crystal & symmetry & method & result \\
\hline
CsV2Cl6 & C2/m & r2SCAN & mean spins with what they induce (V) 2.5 μB \\
ZnInON & Pmc21 & HSE06 & calculated band gap 1.1 eV \\
Ba2Ir12Si7 & P-6 & r2SCAN & states at the Fermi level per eV per atom of its element (Ba 5d) 0.28; states at the Fermi level per eV per atom of its element (Ir 5d) 0.49; states at the Fermi level per eV per atom of its element (Si 3p) 0.21 \\
RbMnVI6 & C2 & r2SCAN+U+rVV10 & electron density of states mass 3.9 m_e; effective density of conduction states at 300 K 2e+20 per cm³; distance to the next conduction band of its spin 0.98 eV; distance to the conduction bottom of the other spin 1.38 eV; hole mass 3.0 m_e; hole density of states mass 2.2 m_e \\
monoclinic trinickel bis(arsenate) & - & r2SCAN+U & elastic constant (C44) 73.4 GPa; elastic constant (C55) 68.6 GPa; elastic constant (C66) 67.3 GPa; elastic constant (C15) -11.3 GPa; elastic constant (C25) -6.8 GPa; elastic constant (C35) -2.7 GPa \\
PbGaNbO5 & C2/c & r2SCAN & mean Bader basin volume (Pb) 21.2 Å³; mean Bader basin volume (Ga) 8.9 Å³; mean Bader basin volume (Nb) 8.9 Å³; mean Bader basin volume (O) 14.4 Å³ \\
Pb4Fe3O8Cl & P4/mmm & r2SCAN+U & magnetic moment 0.0 μB/atom \\
Y3Rh4B4C3 & I4/mmm & r2SCAN & states at the Fermi level 0.33 per eV per atom \\
Pd8Ga2Si & C2/m & r2SCAN & interband ε2 (0.5 eV) 92; interband ε2 (0.75 eV) 48; interband ε2 (1 eV) 31; interband ε2 (1.25 eV) 27; interband ε2 (1.5 eV) 24; interband ε2 (2 eV) 19 \\
K2Zn3SnP4 & Cm & HSE06 & calculated band gap 0.9 eV \\
Ca7SnN6 & Ibam & r2SCAN+SOC & valence spin splitting 0.00 meV; valence spin splitting coefficient α 0.00 eV Å; conduction spin splitting 0.00 meV; conduction spin splitting coefficient α 0.00 eV Å \\
Cs2VSeS2 & C2/m & r2SCAN+rVV10 & magnetic moment 0.0 μB/atom \\
Cu3HfTe4 & P-43m & r2SCAN+rVV10 & nearest neighbours (Cu–Te) 2.62 Å; nearest neighbours (Hf–Te) 2.73 Å \\
Sc4CSe2S & P2/m & r2SCAN & interband ε2 (0.5 eV) 32; interband ε2 (0.75 eV) 14; interband ε2 (1 eV) 8.6; interband ε2 (1.25 eV) 5.8; interband ε2 (1.5 eV) 6.0; interband ε2 (2 eV) 5.4 \\
LaNiSi3 & Cmmm & r2SCAN & mean Bader charge (La) 1.44 e; mean Bader charge (Ni) -0.72 e; mean Bader charge (Si) -0.24 e \\
Ba11Sb10 & Immm & r2SCAN+rVV10 & nearest neighbours (Sb–Sb) 2.77 Å; nearest neighbours (Ba–Sb) 3.29 Å \\
VOBr2 (vanadium(IV) oxybromide) & Immm & r2SCAN+U+rVV10 & quadrupole coupling size (O) 0.463 MHz; highest NQR line (O) 0.139 MHz; field gradient Vzz (Br) -22.9 ×10²¹ V/m²; field gradient's asymmetry (Br) 0.26; quadrupole coupling size (Br) 171 MHz; highest NQR line (Br) 86.5 MHz \\
PbBOF3 & P21/c & r2SCAN+SOC & r2SCAN gap with the coupling 4.89 eV \\
Fr3P2Cl9 & P-3m1 & r2SCAN+rVV10 & mean Bader basin volume (Fr) 39.7 Å³; mean Bader basin volume (P) 12.6 Å³; mean Bader basin volume (Cl) 30.1 Å³ \\
La2Ni3InSi4 & P-4m2 & r2SCAN & mean interband ε2 from 800 to 2500 nm 23 \\
CuFeSe2 (copper iron diselenide) & P-42m & r2SCAN & distance to the next valence band of its spin 0.11 eV \\
CoSc6Br10 & P-1 & r2SCAN+rVV10 shifted to the HSE06 gap & refractive index at 589 nm (at 3° from a) 2.49; refractive index at 589 nm (at 19° from b) 2.75; refractive index at 589 nm (at 31° from c) 2.81 \\
Ca2MgAg3 & P63/mmc & r2SCAN & reflectance (450 nm) 76 %; reflectance (550 nm) 81 %; reflectance (633 nm) 84 %; reflectance (650 nm) 85 % \\
InGa2Sn & Pmmn & r2SCAN & width of hyperbolic range 0.00 eV; mean interband ε2 from 800 to 2500 nm 70 \\